DFT results

Formula & Symmetry & Case & Theory & Remark & Result & experiment \\
\hline
antifluorite K$_{2}$O & - & - & vdW-DF2 & - & calculated smallest valence-to-conduction band gap at the same k-point 2.077 eV & - \\
Ge2SnTiO6 & R3m & - & MACE-MPA-0 (machine-learned potential) & without LO-TO splitting & highest-frequency Γ mode without LO–TO splitting 677 cm⁻¹ & - \\
In2GaAlN4 & P3m1 & P3m1 order with 10% unlike pairs & PBEsol & - & E − E(P3m1 order, 20% unlike pairs) 0.696 meV/atom & - \\
rocksalt HfC & - & pressure: 3 GPa & LDA (VWN) & - & calculated bandgap energy 0.0 eV & - \\
MnP-type CrP & Pnma, #62 & -0.75% equibiaxial strain in (001) & LDA (VWN) & - & N(E) within ~0.2 eV of E$_{F}$ 0.830 states/eV per atom & - \\
Ge$_{5}$Si$_{7}$ & P3m1, #156 & +1% axial strain in the [1-100] direction & PET-OMAD-S (machine-learned potential) & - & strain-induced change in total energy 0.843 meV/atom; uniaxial stress (tension positive) 1.259 GPa & - \\
Ni$_{2}$PdPt & C2/m, #12 & +2% axial strain in the [100] direction & BLYP & - & N(E) within ~0.2 eV of E$_{F}$ 1.621 states/eV per atom; mean Fermi velocity ⟨v$_{F}$⟩ 2.349 10⁵ m/s; spin polarisation near the Fermi level -75.15 %; max. atomic spin moment m$_{s}$ 0.827 μ_B; strain-induced change in total energy 3.610 meV/atom; uniaxial stress (tension positive) 3.499 GPa & - \\
Al$_{2}$NiRu & P4/mmm, #123 & - & PBE & - & N(E) within ~0.2 eV of E$_{F}$ 0.349 states/eV per atom; mean Fermi velocity ⟨v$_{F}$⟩ 5.346 10⁵ m/s & - \\
Hg5S3SeTe & R3m & -3% biaxial strain in the (0001) plane & PBEsol & - & a-axis length 4.153 angstrom; lattice parameter c 54.23 angstrom; ρ$_{calc}$ 8.029 g/cm^3; mean nearest-neighbour distance 2.565 angstrom; shortest bond length from Hg to its first coordination sphere 2.506 angstrom; distance from Hg to its farthest first-shell neighbor 2.799 angstrom & - \\
Ba2ZrPbO6 & Fm-3m & - & PBEsol & without LO-TO splitting & highest-frequency Γ mode without LO–TO splitting 746 cm⁻¹ & - \\
Y2ZnO4 & R3m & -4.5% biaxial strain in the (11-20) plane, other dimensions held & revPBE & - & electron band mass 0.43 mₑ & - \\
awaruite (FeNi$_{3}$) & - & -1.2% equibiaxial strain in (001) & PBE & - & magnetization M 1.2 μB/atom & unstrained FeNi3 (Cu3Au type, Pm-3m): saturation moment per atom = 1.2 μB (ordered, approximate) \\
ZnMg$_{3}$O$_{4}$ & R3m, #160 & - & PBE & - & ΔH$_{f}$ -2.3 eV/atom & - \\
TaWC2 & P4/mmm & on the lattice of TaNbC2 & PBE & - & Debye characteristic temperature from elastic data 529.1 K & - \\
In$_{8}$NiEu$_{2}$ & P4/mmm, #123 & - & PBE+U & - & max. atomic spin moment m$_{s}$ 6.720 μ_B & - \\
B20 CoSi & P2$_{1}$3, #198 & -3% axial strain in the [110] direction & PBEsol & doubtful & mean transverse normal strain 0.852 % & - \\
Zr2WSiO8 & R3m & - & PBEsol & - & mean atomic volume 26 A^3/atom & - \\
AgScC$_{2}$ & P4/nmm, #129 & pressure: 2 GPa & PET-MAD-S 1.6 (machine-learned potential) & - & mean atomic volume 13 A^3/atom & - \\
TaS2 & - & sheet & PBEsol & - & mean nearest-neighbour distance 2.458 angstrom; thickness d from the bottommost to the topmost atom 3.066 angstrom; a-axis length 3.330 angstrom; b-axis lattice constant 5.762 angstrom; average nearest-neighbor distance at the 8-coordinate Ta site 2.676 angstrom & - \\
ZnMgGe$_{2}$O$_{6}$ & R3, #146 & - & rigid-ion Morse (force field) & - & elastic stiffness constant C$_{44}$ 59.97 GPa; ν (Hill average) 0.295; longitudinal acoustic velocity (polycrystalline average) 7.433 km s⁻¹; isotropic aggregate V$_{S}$ 4.004 km s⁻¹; Debye characteristic temperature from elastic data 621.4 K & - \\
MgGeNAs & P3m1 & - & PBEsol & - & electron band mass 0.28 mₑ & - \\
CaGeF$_{4}$ & P4/nmm, #129 & - & PET-MAD-S 1.6+D3(BJ) (machine-learned potential) & - & ΔH$_{f}$ -3.2 eV/atom & - \\
Si$_{3}$Ge$_{3}$N$_{8}$ & P-6, #174 & - & HSE06@PBE & - & calculated smallest valence-to-conduction band gap at the same k-point 4.803 eV & - \\
AlIr & P3m1, #156 & - & PBEsol & - & N(E) within ~0.2 eV of E$_{F}$ 0.524 states/eV per atom & - \\
Tl3NbSe4 & I-43m & - & PBE & - & lowest zone-center optical phonon frequency (negative if imaginary) 26.80 cm⁻¹; average electronic part of the relative permittivity 7.711; zero-frequency electronic refractive index (directional average) 2.777; optical anisotropy Δn (n$_{e}$ − n$_{o}$) 0.000 & - \\
NbTaCN & P3m1, #156 & - & PBE & - & N(E) within ~0.2 eV of E$_{F}$ 0.409 states/eV per atom; mean Fermi velocity ⟨v$_{F}$⟩ 4.520 10⁵ m/s; G$_{VRH}$ 163.6 GPa; Young's modulus (Voigt–Reuss–Hill average) 418.1 GPa; elastic stiffness constant C$_{11}$ 583.2 GPa; elastic stiffness constant C$_{12}$ 185.5 GPa & - \\
Cu2InGaO4 & P2/m & -1% uniaxial strain along [100] & LDA & - & a-axis length 5.360 angstrom; b-axis lattice constant 3.111 angstrom; lattice parameter c 5.970 angstrom; ρ$_{calc}$ 6.579 g/cm^3; mean nearest-neighbour distance 1.871 angstrom; shortest bond length from In to its first coordination sphere 2.132 angstrom & - \\
NbY$_{3}$O$_{7}$ & Cmmm, #65 & pressure: 10 GPa & r2SCAN & - & hole eff. mass (directional harmonic avg.) 1.498 mₑ & - \\
CdCl$_{2}$ & R-3m, #166 & +1.5% equibiaxial strain in (0001) & PBE+D3(BJ) & without LO-TO splitting & highest-frequency Γ mode without LO–TO splitting 220 cm⁻¹ & - \\
AlMg & Fd-3m, #227 & - & PBE+D4 & doubtful: it includes the strain energy of another functional's geometry & energy relative to the R-3m ordering -1.568 meV/atom & - \\
ilmenite SnCdO$_{3}$ & - & -1.5% (0001) biaxial strain, out-of-plane dimension fixed & MACE-MPA-0 (machine-learned potential) & - & strain-induced change in total energy 6.997 meV/atom; mean in-plane normal stress in the tension-positive convention -5.722 GPa & - \\
NiPtRu$_{6}$ & P-6m2, #187 & - & BLYP & - & N(E) within ~0.2 eV of E$_{F}$ 1.222 states/eV per atom & - \\